compound  symmetry  system  functional  remark  result
baddeleyite-type HfO2  -  C_O-La_Hf  HSE  -  metastable trap level Et − Ev (4+/3+) 1.53 eV; metastable trap depth Ec − Et (4+/3+) 4.16 eV; metastable trap level Et − Ev (2+/+) 3.12 eV; metastable trap depth Ec − Et (2+/+) 2.57 eV; metastable trap level Et − Ev (+/0) 3.00 eV; metastable donor ionization energy (+/0) 2.69 eV
ZnGaInO4  P2/m, No. 10  Al_Ga-N_O, an ordered alloy  r²SCAN  -  metastable trap level Et − Ev (3+/2+) -0.24 eV; metastable trap level Et − Ev (2+/+) 0.22 eV; metastable trap level Et − Ev (+/0) -0.12 eV
A-type La2O3  -  Y_La-V_La  r²SCAN  -  metastable trap level Et − Ev (2-/3-) 0.51 eV
wurtzite BeO  P63mc  vacancy of Be next to a vacancy of O  HSE  v_Be–v_O(-4) is lower with its parts further apart; v_Be–v_O(-4) may not be converged  metastable trap level Et − Ev (3-/4-) 9.20 eV; metastable trap depth Ec − Et (3-/4-) 0.38 eV
β-Ga2O3  -  C_O-H_i  HSE  -  metastable trap level Et − Ev (4+/3+) 1.16 eV; metastable trap depth Ec − Et (4+/3+) 3.02 eV; metastable trap level Et − Ev (3+/2+) 2.74 eV; metastable trap depth Ec − Et (3+/2+) 1.44 eV; metastable trap level Et − Ev (2+/+) 1.90 eV; metastable trap depth Ec − Et (2+/+) 2.28 eV
wurtzite ZnO  -  In_Zn-V_O  r²SCAN  -  metastable trap level Et − Ev (3+/2+) -0.09 eV; metastable trap level Et − Ev (2+/+) -0.28 eV
monoclinic ZrO2  P2_1/c, No. 14  Cl_O defect  HSE  the host may rearrange around Cl_O(+3)  metastable trap level Et − Ev (3+/2+) 0.73 eV; metastable trap depth Ec − Et (3+/2+) 4.48 eV
α-Al2O3  R-3c, No. 167  Cl_O-O_i  r²SCAN  -  metastable trap level Et − Ev (+/0) 3.25 eV; metastable acceptor ionization energy (0/-) 2.71 eV